Simulation summary

Crystal  Symmetry  Case  Functional  Remark  Ionization potential [eV]  lab value
ZrSnS4  -  point defect S_Sn^× in a sheet, 36-atom cell  DFT (PBEsol)  doubtful  6.64  -
ZnGePAs  Cc  (010) surface, 11.8 Å film  r2SCAN+D3(BJ)  -  5.33  -
SrYAuSe3  -  (010) slab, about 8 Å thick (on the ordered crystal's own axes)  DFT (LDA)  -  5.78  -
AlN (aluminium nitride)  P4_2/mnm  (1 1 0) face, 16.8 Å film  HLE17  -  6.82  AlN (P63mc): ionisation energy = 9.5 eV (air-exposed epitaxial film, unchanged after sputter and anneal, synchrotron ARUPS)
CaTiF6 (calcium fluorotitanate)  Fm-3m  (0 0 1) face, 12.3 Å film  DFT (PBEsol)  -  9.24  -
BaZnO2 (barium zinc oxide)  Pnma  (1 0 0) face, 9.0 Å film  r2SCAN+SOC  -  3.21  -
CdSbSe2I  C2/m  (100) surface, 13.5 Å film  HISS+SOC  -  5.94  -
ScBr3 (scandium tribromide)  R-3  nanosheet, 2 layers  HSE06+D3  -  8.11  -
BeCd3Te4  I-42m  (100) surface, 12.5 Å film  DFT (r2SCAN)  -  5.66  -
Fe2Nb2O7(0 1 0) surface  C2/m  8.1 Å film  DFT (r2SCAN)  -  4.85  -
LaSeF (lanthanum fluoroselenide)  P6_3/mmc  (11-20) face, 8.4 Å film  DFT (LDA)  -  5.23  -
ZnSi2O5  Cmcm  (001) surface, 9.7 Å film  DFT (PBEsol)  -  7.40  -